First-principles data

## Ni5Ir2Zn (space group Fmm2)
DFT (r2SCAN) results
shear modulus μ: 83.2 GPa
Young's modulus of elasticity: 223 GPa
transverse contraction ratio: 0.34
density ρ: 13 g/cm^3
bulk modulus of elasticity: 228 GPa
universal elastic anisotropy (A$_U$): 0.52

## ZnMn$_2$GeO$_6$ (space group No. 146)
r²SCAN+U results
shear modulus μ: 67.8 GPa
Young's modulus of elasticity: 181 GPa
transverse contraction ratio: 0.33
density ρ: 5.62 g/cm^3
bulk modulus of elasticity: 175 GPa
universal elastic anisotropy (A$_U$): 1.1

## FeRu$_6$Al$_5$ (space group No. 65)
DFT (r2SCAN) results
shear modulus μ: 126 GPa
Young's modulus of elasticity: 317 GPa
transverse contraction ratio: 0.26
density ρ: 8.38 g/cm^3
bulk modulus of elasticity: 224 GPa
universal elastic anisotropy (A$_U$): 0.16

## Ba$_3$MgRh$_2$O$_9$ (space group No. 194)
DFT (r2SCAN) results
shear modulus μ: 55.4 GPa
Young's modulus of elasticity: 143 GPa
transverse contraction ratio: 0.30
density ρ: 6.42 g/cm^3
bulk modulus of elasticity: 117 GPa
universal elastic anisotropy (A$_U$): 0.27

## CaMgAu (space group No. 62)
DFT (r2SCAN) results
shear modulus μ: 22.5 GPa
Young's modulus of elasticity: 59.3 GPa
transverse contraction ratio: 0.32
density ρ: 6.15 g/cm^3
bulk modulus of elasticity: 53.9 GPa
universal elastic anisotropy (A$_U$): 0.47

## Ca$_3$Pt$_2$ (space group No. 148)
DFT (r2SCAN) results
shear modulus μ: 23.6 GPa
Young's modulus of elasticity: 61.5 GPa
transverse contraction ratio: 0.30
density ρ: 6.78 g/cm^3
bulk modulus of elasticity: 51.5 GPa
universal elastic anisotropy (A$_U$): 0.12

## TaNb$_2$Pd (space group No. 65)
DFT (r2SCAN) results
shear modulus μ: 63.0 GPa
Young's modulus of elasticity: 170 GPa
transverse contraction ratio: 0.35
density ρ: 11.5 g/cm^3
bulk modulus of elasticity: 193 GPa
universal elastic anisotropy (A$_U$): 0.63

## ZnHfN$_2$ (space group No. 156)
DFT (r2SCAN) results
shear modulus μ: 93.7 GPa
Young's modulus of elasticity: 243 GPa
transverse contraction ratio: 0.30
density ρ: 9.37 g/cm^3
bulk modulus of elasticity: 200 GPa
universal elastic anisotropy (A$_U$): 0.90

## VSbSe$_3$ (space group No. 62)
r²SCAN+rVV10 results
shear modulus μ: 22.7 GPa
Young's modulus of elasticity: 56.2 GPa
transverse contraction ratio: 0.24
density ρ: 5.72 g/cm^3
bulk modulus of elasticity: 32.8 GPa
universal elastic anisotropy (A$_U$): 1.3

## α-zirconium monosilicide (space group No. 62)
DFT (r2SCAN) results
shear modulus μ: 99.2 GPa
Young's modulus of elasticity: 244 GPa
transverse contraction ratio: 0.23
density ρ: 5.61 g/cm^3
bulk modulus of elasticity: 149 GPa
universal elastic anisotropy (A$_U$): 0.33
lab value: density 5.56 g/cm³ (B27 orthorhombic)

## CoN$_2$F$_2$ (space group No. 164)
r²SCAN+rVV10 results
shear modulus μ: 8.4 GPa
Young's modulus of elasticity: 23.1 GPa
transverse contraction ratio: 0.37
density ρ: 3.05 g/cm^3
bulk modulus of elasticity: 21.0 GPa
universal elastic anisotropy (A$_U$): 46

## Sc2NbCrC3 (space group Cmcm)
DFT (r2SCAN) results
shear modulus μ: 118 GPa
Young's modulus of elasticity: 292 GPa
transverse contraction ratio: 0.24
density ρ: 5.08 g/cm^3
bulk modulus of elasticity: 184 GPa
universal elastic anisotropy (A$_U$): 0.24